DFT results

crystal	system	theory	remark	ferroelectric switching barrier [meV per formula unit]
polar orthorhombic (Pca21) HfO2 with Ba on 3.12% of the cation sites and Nb on 6.25% of the cation sites	fully relaxed at zero stress, one Hf29Nb2BaO64 special quasirandom structure, uniform switching path that exchanges the polar and spacer layers	r2SCAN+rVV10	not checked against measurements; another path to the same state is lower	71.9
wurtzite ZnO doped with 8.33% Ca on the cation sites	(0001) film, -1% biaxial strain, one Zn44Ca4O48 SQS, lowest-barrier unconstrained switching path found, 48 f.u.	HSE06 on r2SCAN+rVV10 geometries	not checked against measurements	50.7
wurtzite GaN with substitutional Mg on 18.8% of cations, charge-compensated by N vacancies on 6.25% of the N sublattice	zero stress, single Ga39Mg9N45 SQS, lowest-energy unconstrained switching path found, 48 f.u. reversed	HSE06 on r2SCAN+rVV10 geometries	not checked against measurements	73.6
wurtzite Al0.75Sc0.25N co-doped with Si on 2.08% of cation sites and C on 2.08% of anion sites	zero stress, single Al35Sc12SiCN47 SQS, lowest-energy unconstrained switching path found, 48 f.u. reversed	LDA	not checked against measurements	73.6
GaN (wurtzite), Mg content 12.5% and W content 4.17% of cation sites	zero stress, single Ga40Mg6W2N48 SQS, lowest-energy unconstrained switching path found, 48 f.u. reversed	HSE06 on r2SCAN+rVV10 geometries	not checked against measurements	93.1
polar orthorhombic (Pca21) ZrO2 with Sc on 3.12% of the cation sites and V on 3.12% of the cation sites	no applied stress, one quasirandom Zr30ScVO64 supercell, single-domain homogeneous reversal by way of the T phase (P4_2/nmc)	r2SCAN+rVV10	not checked against measurements; probably an upper bound	25.9
GaN (wurtzite), Be content 12.5% and Si content 12.5% of cation sites	zero stress, single Ga36Be6Si6N48 SQS, lowest-energy unconstrained switching path found, 48 f.u. reversed	r2SCAN	not checked against measurements	91.4
Al0.75Sc0.25N (wurtzite), Mg content 2.08% and Hf content 2.08% of cation sites	zero stress, single Al34Sc12HfMgN48 SQS, lowest-energy unconstrained switching path found, 48 f.u. reversed	r2SCAN+rVV10	not checked against measurements	70.1
polar orthorhombic (Pca21) Hf0.5Zr0.5O2 with Er on 6.25% of the cation sites and compensating vacancies on 1.56% of the O sites	(111) film at +2% biaxial strain, one quasi-random Hf15Zr15Er2O63 cell, uniform polarization reversal through the tetragonal structure	HSE06 on r2SCAN+rVV10 geometries	not checked against measurements	33.7
GaN (wurtzite), Li content 16.7% and Ta content 16.7% of cation sites	zero stress, single Ga32Li8Ta8N48 SQS, lowest-energy unconstrained switching path found, 48 f.u. reversed	r2SCAN	not checked against measurements	62.4
polar orthorhombic (Pca21) HfO2 with Ca on 6.25% of the cation sites and Nb on 12.5% of the cation sites	stress-free, one quasi-random Hf26Nb4Ca2O64 cell, uniform polarization reversal with the polar and spacer layers swapping roles	LDA	not checked against measurements; the band's highest image may be no saddle; another path to the same state is lower	110.1
Pca2₁ Hf0.5Zr0.5O2 with 12.5% Ti on the cation sites	(111) epitaxial film, biaxial strain of -2%, alloy modelled by one Hf14Zr14Ti4O64 SQS, spatially uniform switching by oxygen transit through the metal planes, via Pbcm	HSE06 on r2SCAN+rVV10 geometries	not checked against measurements	126.1